Calculated properties

At the B3LYP-D4/C-PCM level, aqueous-phase Ge–H bond breaking by the HF2⁻ ion in GeH(GeH3)2-H (a molecular model of germanium) (1 further explicit water, etchant at 1 mol/L, direct path with no adduct) (remark: this method missed its lab check; with so few waters the separated reactants lie too high, so the etchant seems too reactive; ωB97M-V's barriers for Ge and SiGe are far above those from measured etch rates) shows a Gibbs free energy increase at 25 °C between the two points that define the ωB97M-V barrier of 139.2 kJ/mol.

At the B3LYP-D4/C-PCM level, the aqueous cleavage of the Si-O bond of Si(CH2Cl)(OH)2-OSiH3 (a cluster model of a low-k film or a silane's monolayer) by water (helped by H3PO4) (3 added explicit waters, c(etchant) = 1 mol/L, along the associative path) (remark: this method missed its lab check) shows a Gibbs free energy increase at 25 °C between the two points that define the ωB97M-V barrier of 92.4 kJ/mol.

At the B3LYP-D4/C-PCM level, Si-Ge bond breaking by HCl(aq) in SiGe modeled as a Si(GeH3)(OH)2-GeH3 cluster (direct reaction with 1 M pre-associated etchant without forming an adduct, 3 extra explicit solvent waters) (remark: this method missed its lab check; ωB97M-V's barriers for Ge and SiGe are far above those from measured etch rates) shows a Gibbs free energy increase at 25 °C between the two points that define the ωB97M-V barrier of 106.5 kJ/mol.

According to B3LYP-D4/C-PCM, the aqueous cleavage of the Sn-O bond of Sn(CH3)(OH)2-OSn(OH)2CH3 (a cluster model of a tin-oxo resist) by acetic acid (3 additional explicit waters, etchant concentration 1 mol/L, via initial coordination of the entering group to the metal) (remark: this method missed its lab check; rough, as its top isn't a saddle; the metal has fewer neighbors than in many solids, so may react far more easily than its film; the metal may hold too few waters; ωB97M-V's barriers on metals are below measured ones; forms with a further bridge, which can be much lower, were left out) has a Gibbs free energy increase at 25 °C between the two points that define the ωB97M-V barrier of 30.5 kJ/mol.

At the B3LYP-D4/C-PCM level, the aqueous cleavage of the Si-N bond of Si(NHSiH3)3-NH2 (a cluster model of silicon nitride) by HF with acetic acid (3 further explicit waters, etchant at 1 mol/L, its parts already together, associative path) (remark: this method missed its lab check; ωB97M-V's Si-N barriers are far below those from measured etch rates) shows a Gibbs free energy increase at 25 °C between the two points that define the ωB97M-V barrier of 22.9 kJ/mol.

According to B3LYP-D4/C-PCM, the wet-etch step in which aqueous OH⁻ breaks the Si-N bond of the SiCN cluster model Si(OH)3-NHSi(CH3)3 (3 added explicit waters, c(etchant) = 1 mol/L, along the associative path) (remark: this method missed its lab check; ωB97M-V's Si-N barriers are far below those from measured etch rates) has a Gibbs free energy increase at 25 °C between the two points that define the ωB97M-V barrier of 75.9 kJ/mol.

At the B3LYP-D4/C-PCM level, the aqueous cleavage of the Ge-H bond of Ge(GeH3)3-H (a cluster model of germanium) by HF2⁻ (3 further explicit waters, etchant at 1 mol/L, direct path with no adduct) (remark: this method missed its lab check; ωB97M-V's barriers for Ge and SiGe are far above those from measured etch rates) shows a Gibbs free energy increase at 25 °C between the two points that define the ωB97M-V barrier of 138.5 kJ/mol.

At the B3LYP-D4/C-PCM level, Si-O bond breaking by H2O, with assistance from H3PO4, in the water-solvated Si(OH)2F-OSi(OH)3 cluster model of SiO2 (3 added explicit waters, c(etchant) = 1 mol/L, along the associative path) (remark: this method missed its lab check) shows a Gibbs free energy increase at 25 °C between the two points that define the ωB97M-V barrier of 46.0 kJ/mol.